DFT results

LDA on r2SCAN+rVV10 geometries gives a shorted capacitor of polar (Pca21) Hf0.5Zr0.5O2 (001) between W(110) electrodes (8 cation planes thick, ordered alloy, bcc W strained to fit the film, abrupt single-domain model, polarization counted from cubic fluorite, with 1/2 O added for each outermost cation at its top interface, polarized away from the top interface) (remark: not checked against measurements) an electric field across the film thickness (negative when opposing the polarisation) of 1.0 MV/cm.
r2SCAN gives N at an interstitial site (N_i) in baddeleyite-type HfO2 (charge +3, atom: O with 1 N at 1.28 Å and 3 Hf at 2.29 to 2.61 Å, 1.3 Å from the defect) a ground-state Bader charge of O of -0.73 e.